According to vdW-DF2, HCHO adsorbed on Ir(111), with a quarter layer of O in fcc hollows (2×2) (coverage 0.98 per nm², intact) (remark: at best metastable, as a reacted form is lower in r2SCAN+rVV10) has a minimum C-Ir distance between adsorbate C and surface Ir of 2.16 Å.